Task: estimate the r²SCAN result for Rb2CaH4 in I4/mmm.
Answer: net spin moment 0.00 μ_B/atom

Task: estimate the r²SCAN result for Al4 Ge1 Mg1 N6 in Pmn21.
Answer: net spin moment 0.00 μ_B/atom

Q: What does GGA-PBEsol give for B2 Br1 Co4 La3 Si2 in Amm2?
A: The net spin moment is 0.00 μ_B/atom.

Q: What does r2SCAN+rVV10 give for Al3 P2 Sb1 in Cmc21?
A: The net spin moment is 0.00 μ_B/atom.

Q: What does r2SCAN+rVV10 give for Ag1 Cl6 Cs2 Y1 in Fm-3m?
A: The net spin moment is 0.00 μ_B/atom.

Task: estimate the r2SCAN+rVV10 result for O11 Ta2 W2 in C2/m.
Answer: net spin moment 0.00 μ_B/atom

Q: What does r²SCAN give for kotoite-type Cd3(BO3)2?
A: The net spin moment is 0.00 μ_B/atom.

Task: estimate the r2SCAN+rVV10 result for Mg4 S1 Se3 in P-6m2.
Answer: net spin moment 0.00 μ_B/atom

Task: estimate the r²SCAN result for Sc3InHfN5 in R3m.
Answer: net spin moment 0.00 μ_B/atom

Q: What does r2SCAN+rVV10 give for Sb2 Se3 in P21/c?
A: The net spin moment is 0.00 μ_B/atom.

Task: estimate the r²SCAN result for As3 Bi2 O12 Sb3 in Pc.
Answer: net spin moment 0.00 μ_B/atom

Q: What does r²SCAN give for Al3 Co4 Y5 in Pm?
A: The net spin moment is 0.01 μ_B/atom.

Q: What does r2SCAN+rVV10 give for Al2 Cu1 Ir1 in Fm-3m?
A: The net spin moment is 0.00 μ_B/atom.

Q: What does r2SCAN+rVV10 give for F8 Ge2 Hf1 in C2/m?
A: The net spin moment is 0.00 μ_B/atom.

Task: estimate the r²SCAN result for B3AsP2 in Cmc21.
Answer: net spin moment 0.00 μ_B/atom

Q: What does r²SCAN give for Cs1 Pd2 Se2 in I4/mmm?
A: The net spin moment is 0.00 μ_B/atom.

Task: estimate the r²SCAN result for Al2 Mg1 N4 Pb3 Sn1 Zr8 in Pm.
Answer: net spin moment 0.00 μ_B/atom

Q: What does r2SCANh give for Be1 N2 Th1 in Pnma?
A: The net spin moment is 0.00 μ_B/atom.

Task: estimate the r²SCAN result for Ce6Pd16Al7 in Fm-3m (remark: the magnetic order is undecided).
Answer: net spin moment 0.00 μ_B/atom

Task: estimate the r2SCAN+D4 result for S1 Se1 Ta5 in I4mm.
Answer: net spin moment 0.00 μ_B/atom

Q: What does r2SCAN+rVV10 give for Bi1 O1 Y1 in P4/nmm?
A: The net spin moment is 0.00 μ_B/atom.

Q: What does r²SCAN give for Be2 La1 Pt3 in P6/mmm?
A: The net spin moment is 0.00 μ_B/atom.

Task: estimate the HSE06 result for LiSb(BO3)2 in R-3.
Answer: net spin moment 0.00 μ_B/atom

Q: What does HSEsol give for Br2 Cl4 Cs2 Pt1 in I4/mmm?
A: The net spin moment is 0.00 μ_B/atom.